First-principles data

Within HSE06+BSE, KB₂SbO₆ (#148) is found to have a lowest direct exciton binding energy of 1.572 eV, a lowest optically allowed excitonic transition energy of 4.619 eV and a refractive index n at 589 nm with electron-hole interaction of 1.740.

Within HSE06+BSE, TaInF₆ (#225) is found to have a lowest direct exciton binding energy of 1.817 eV, a lowest optically allowed excitonic transition energy of 3.428 eV and a refractive index n at 589 nm with electron-hole interaction of 1.652.

Within G0W0+BSE, SnZrF₆ (#148) is found to have a lowest direct exciton binding energy of 1.302 eV, a lowest optically allowed excitonic transition energy of 6.099 eV and a refractive index n at 589 nm with electron-hole interaction of 1.547.

h-boron nitride (#194) was studied in HSE06+BSE, where its lowest direct exciton binding energy equals 0.808 eV, its lowest optically allowed excitonic transition energy equals 5.202 eV and its refractive index n at 589 nm with electron-hole interaction equals 2.186. In experiments on it, the exciton binding energy is 150 meV (hexagonal, approximate) and the refractive index is 1.8 (hexagonal (graphite-like), 300 K, infrared).

Hf3SiO8 (Immm) was studied in HSE06+BSE, where its lowest direct exciton binding energy equals 0.557 eV and its refractive index n at 589 nm with electron-hole interaction equals 2.083.

CaZrF₆ (calcium zirconium hexafluoride) (#148) was studied in HSE06+BSE, where its lowest direct exciton binding energy equals 3.712 eV, its lowest optically allowed excitonic transition energy equals 6.301 eV and its refractive index n at 589 nm with electron-hole interaction equals 1.467.

MoO₃ (molybdic anhydride) (#173) (-2.4% (101̄0) biaxial strain) was studied in HSE06+BSE, where its lowest direct exciton binding energy equals 0.502 eV, its lowest optically allowed excitonic transition energy equals 3.299 eV and its refractive index n at 589 nm with electron-hole interaction equals 2.677. Experiment gives unstrained MoO3 (Pnma) a refractive index of 2.3.

Within G0W0+BSE, CsBrF2 (Pnnm) is found to have a lowest direct exciton binding energy of 3.857 eV, a lowest optically allowed excitonic transition energy of 6.172 eV and a refractive index n at 589 nm with electron-hole interaction of 1.519.

Within G0W0+BSE, monoclinic indium orthoniobate is found to have a lowest direct exciton binding energy of 0.774 eV, a lowest optically allowed excitonic transition energy of 4.837 eV and a refractive index n at 589 nm with electron-hole interaction of 2.184.

Rb₂CaMgF₆ (#225) was studied in HSE06+BSE, where its lowest direct exciton binding energy equals 1.430 eV and its refractive index n at 589 nm with electron-hole interaction equals 1.515.

NaMgBN₂ (#119) (under uniaxial strain of -2.25% in the [001] direction, other dimensions fixed) was studied in HSE06+BSE, where its lowest direct exciton binding energy equals 1.187 eV, its lowest optically allowed excitonic transition energy equals 3.435 eV and its refractive index n at 589 nm with electron-hole interaction equals 1.890.

AgBC₄N₄ (silver tetracyanoborate) (#215) was studied in HSE06+BSE, where its lowest direct exciton binding energy equals 1.861 eV, its lowest optically allowed excitonic transition energy equals 4.319 eV and its refractive index n at 589 nm with electron-hole interaction equals 1.680.

BaMgC4 (Cmmm) was studied in HSE06+BSE, where its lowest direct exciton binding energy equals 0.620 eV, its lowest optically allowed excitonic transition energy equals 2.999 eV and its refractive index n at 589 nm with electron-hole interaction equals 1.981.

Within HSE06+BSE, Li6PO5I (F-43m) (on the lattice of Li6PO5Br) is found to have a lowest direct exciton binding energy of 0.740 eV, a lowest optically allowed excitonic transition energy of 6.494 eV and a refractive index n at 589 nm with electron-hole interaction of 1.862.

CaO₂ (calcium dioxide) (#33) was studied in HSE06+BSE, where its lowest direct exciton binding energy equals 2.505 eV, its lowest optically allowed excitonic transition energy equals 5.211 eV and its refractive index n at 589 nm with electron-hole interaction equals 1.852. In experiments on CaO2 (tetragonal, I4/mmm), the refractive index is 1.895 (at 589 nm).

Within HSE06+BSE, CsRbCu₂BrCl₃ (#8) is found to have a lowest direct exciton binding energy of 0.873 eV and a lowest optically allowed excitonic transition energy of 2.400 eV.

M-type LuTaO4 (C2/c) was studied in HSE06+BSE (remark: doubtful), where its lowest direct exciton binding energy equals 0.814 eV and its refractive index n at 589 nm with electron-hole interaction equals 2.194.

Ba₂IBr₃ (#115) was studied in HSE06+BSE, where its lowest direct exciton binding energy equals 0.651 eV and its refractive index n at 589 nm with electron-hole interaction equals 2.034.

ilmenite-type lithium metaniobate (#148) ([11̄00]–[112̄0] shear strain: +4.5%) was studied in HSE06+BSE, where its lowest direct exciton binding energy equals 0.936 eV, its lowest optically allowed excitonic transition energy equals 4.578 eV and its refractive index n at 589 nm with electron-hole interaction equals 2.199. As measured, unstrained LiNbO3 (R3c) has a refractive index of 2.3 (at 515 nm).

beta-cristobalite SiO2 (I-42d) (+0.8% biaxial strain in the (001) plane) was studied in HSE06+BSE, where its lowest direct exciton binding energy equals 1.386 eV and its refractive index n at 589 nm with electron-hole interaction equals 1.546. Experimentally, unstrained SiO2 (amorphous, fused quartz) has a refractive index of 1.47 (approximate). Experimentally, unstrained SiO2 (α-quartz, P3121) has an exciton binding energy of 0.6 eV (single crystal, approximate, absorption edge minus first exciton peak).

Within HSE06+BSE, CuAlO₂ (copper aluminum dioxide) (#166) is found to have a lowest direct exciton binding energy of 0.600 eV.

Within G0W0+BSE, NaLi2WO3F3 (R3) is found to have a lowest direct exciton binding energy of 3.152 eV, a lowest optically allowed excitonic transition energy of 5.834 eV and a refractive index n at 589 nm with electron-hole interaction of 1.666.

LiO (dilithium peroxide) (#12) was studied in G0W0+BSE, where its lowest direct exciton binding energy equals 3.365 eV, its lowest optically allowed excitonic transition energy equals 5.643 eV and its refractive index n at 589 nm with electron-hole interaction equals 1.611.

glaserite-type K₃ScV₂O₈ was studied in HSE06+BSE, where its lowest direct exciton binding energy equals 1.786 eV, its lowest optically allowed excitonic transition energy equals 3.291 eV and its refractive index n at 589 nm with electron-hole interaction equals 1.966.

CsMgI₃ (cesium magnesium triiodide) (#194) was studied in HSE06+BSE, where its lowest direct exciton binding energy equals 0.795 eV and its refractive index n at 589 nm with electron-hole interaction equals 2.128.

Within HSE06+BSE, CH4 (C2/c) (at 4 GPa) is found to have a lowest direct exciton binding energy of 1.247 eV, a lowest optically allowed excitonic transition energy of 8.489 eV and a refractive index n at 589 nm with electron-hole interaction of 1.656.

CsHO (#36) was studied in HSE06+BSE, where its lowest direct exciton binding energy equals 0.729 eV, its lowest optically allowed excitonic transition energy equals 4.751 eV and its refractive index n at 589 nm with electron-hole interaction equals 1.848.

Within HSE06+BSE, NaAuI₂ (#194) is found to have a lowest direct exciton binding energy of 0.732 eV and a refractive index n at 589 nm with electron-hole interaction of 2.170.

Within HSE06+BSE, RbNa₂SbO₄ (#121) (+3% (001) biaxial strain) (remark: doubtful: the reference from which the result counts may be unsound) is found to have a lowest direct exciton binding energy of 1.671 eV.

Within HSE06+BSE, HfMo₂O₈ (hafnium molybdate) (#164) (-3.6% biaxial strain in (0001), no Poisson relaxation) is found to have a lowest direct exciton binding energy of 1.250 eV, a lowest optically allowed excitonic transition energy of 3.759 eV and a refractive index n at 589 nm with electron-hole interaction of 2.085.

Within HSE06+BSE, RbLi₂YCl₆ (#148) is found to have a lowest direct exciton binding energy of 1.994 eV, a lowest optically allowed excitonic transition energy of 5.063 eV and a refractive index n at 589 nm with electron-hole interaction of 1.734.

ScAlF6 (Fm-3m) was studied in HSE06+BSE, where its lowest direct exciton binding energy equals 3.094 eV, its lowest optically allowed excitonic transition energy equals 6.877 eV and its refractive index n at 589 nm with electron-hole interaction equals 1.476.